r2SCAN meta-GGA gives TbPt2Sn [P63/mmc, hexagonal] a formation energy of -1.09 eV per atom.

r2SCAN+rVV10 predicts that Ba2AgInTe3 [Cmce, orthorhombic] has a formation energy of -1.21 eV per atom.

r2SCAN meta-GGA gives Nb2Ag2Hg7Pb5S4 [P3m1] a formation energy of -0.34 eV per atom.

r2SCAN+rVV10 predicts that Cs2Rb2CaIn2As4 [Pccm] has a formation energy of -0.72 eV per atom.

r2SCAN meta-GGA predicts that Sc7B2N5H2 [P3m1, trigonal] has a formation energy of -1.62 eV per atom.

r2SCAN+rVV10 gives GdAgHg22Cd8S32 [P-42m, tetragonal] a formation energy of -0.40 eV per atom.

r2SCAN+rVV10 predicts that Mg4In4SnTe12 [C2, monoclinic] has a formation energy of -0.59 eV per atom.

r2SCAN meta-GGA gives V3AuC2 [P2/m, monoclinic] a formation energy of -0.49 eV per atom.

r2SCAN meta-GGA gives RbTa3Mo6Si18N36 [P-6m2, hexagonal] a formation energy of -1.15 eV per atom.

r2SCAN meta-GGA predicts that Zr9Ta2C10O2 [P-3m1, trigonal] has a formation energy of -1.27 eV per atom.

r2SCANh predicts that Na9Ag3BiNb3O16 [R3m, rhombohedral] has a formation energy of -1.91 eV per atom.

PBE0 predicts that FeSi22O44(PO4) [P1] has a formation energy of -2.84 eV per atom.